Computed values

When the (110) surface of GaAl4Sb5 (space group Imm2) is calculated with r2SCAN meta-GGA, the surface energy is 0.76 J/m².
When MnNdSi2 (space group Cmcm) is calculated with r2SCAN meta-GGA, the shear modulus is 68 GPa and the Young's modulus is 161 GPa.